DFT results

formula, symmetry, case, method, remark, result
strontium platinum silicide (SrPt₂Si), #180, -, PBEsol, -, elastic constant C33 140.9 GPa; elastic constant C44 53.29 GPa; Poisson's ratio (Hill average) 0.360; longitudinal speed of sound in a polycrystal 4.073 km/s; transverse speed of sound in a polycrystal 1.903 km/s; elastic Debye temperature 235.5 K
nickel antimonide (Ni₈Sb), #139, -, PET-OMat-S (machine-learned potential), without LO-TO splitting, highest zone-center phonon frequency 264 cm-1
β-molybdenum diboride, #166, "N_B center (site 2 of 2), 1 in 16", PBEsol, -, substitution energy 3.91 eV
intermetallic Ba₄PdZn₃, #25, "V_Pd⁰ center, 32-atom cell, from the pure elements", r2SCAN+SOC, doubtful: it includes the strain energy of another functional's geometry, formation energy 1.60 eV
Zr4AlN2, Cmcm, -, HSEsol, -, density of states within about 0.4 eV of the Fermi level 0.325 states/eV per atom
scandium zirconium nitride (Sc₂Zr₂N₃), -, "(001)-oriented film, about 11 Å thick (on the ordered crystal's own axes), with Hf for the outermost Zr", r2SCAN, -, calculated band gap 0.00 eV
intermetallic ZrPtZnIn, -, "(110)-oriented film, about 9 Å thick", PBEsol, doubtful, work function 4.49 eV
intermetallic CoPt₅Cu₄ (101) surface, #123, 10.8 Å film, HSE06, doubtful: it includes the strain energy of another functional's geometry, surface energy 1.87 J/m2
Ti₈PdSi₂Sb₄, #5, "V_Si⁰ center, 30-atom cell", r2SCAN+D3(BJ)-ATM, -, density of states within about 0.4 eV of the Fermi level 0.918 states/eV per atom
intermetallic TaCo₂Ni (0001) surface, #166, 6.2 Å film, HSE06, -, calculated band gap 0.00 eV
intermetallic Ru₂NiCuAl₂, #99, "Ni_Al⁰ center (8-fold site), 24-atom cell, from the pure elements", r2SCAN+rVV10, -, formation energy 1.76 eV
hafnium zinc carbide (Hf₂ZnC), #166, "(112̄0) face, 8.1 Å film", r2SCAN, -, density of states within about 0.2 eV of the Fermi level 0.680 states/eV per atom
Ga₅Al₂As₆Sb, #8, "Ga_Al⁰ center (next to 4 As), 42-atom cell", HSE06, -, calculated widest gap near the Fermi level 0.595 eV; calculated gap between filled and empty levels 0.595 eV
lanthanum nickel antimonide (La₄Ni₃Sb₈), #42, "V_Sb⁰ center (site 2 of 3), 30-atom cell", r2SCAN+rVV10, -, density of states within about 0.4 eV of the Fermi level 0.514 states/eV per atom
gallium aluminum nitride (GaAl₄N₅), #82, "(100) face, 3.5 Å film", PBEsol+D3(BJ), -, electron affinity 4.89 eV
Cd₂SeTe, #8, "Zn_Cd center (site 3 of 4), 1 in 16", HSE06, -, substitution energy 0.00 eV